Calculated properties

- Fm-3m HfO2(111) on 6H SiC(0001)B: r²SCAN+rVV10 with HSE06 band edges valence band step from SiC to HfO2 -4.04 eV, conduction band step from SiC to HfO2 -1.52 eV
- F-43m CuBr(100) on I-42d ZnSnAs2(100), coincidence cell 3: r²SCAN+rVV10 with dielectric-dependent hybrid r²SCAN band edges (remark: not checked against measurements) valence band step from ZnSnAs2 to CuBr -0.50 eV, conduction band step from ZnSnAs2 to CuBr 1.55 eV
- Pnma LaBO3(101) on Fd-3m C(100): r²SCAN+rVV10 with HSE06 band edges (remark: this method missed its lab check) valence band step from C to LaBO3 -1.80 eV, conduction band step from C to LaBO3 -0.37 eV
- P42/mnm TiO2(110) on R-3m CuInO2(01-12): r²SCAN+rVV10 with HSE06 band edges valence band step from CuInO2 to TiO2 -2.02 eV, conduction band step from CuInO2 to TiO2 -0.33 eV
- P63/mmc MoS2(0001) on P3121 GeO2(10-10): r²SCAN+rVV10 with HSE06 band edges valence band step from GeO2 to MoS2 3.79 eV, conduction band step from GeO2 to MoS2 -0.19 eV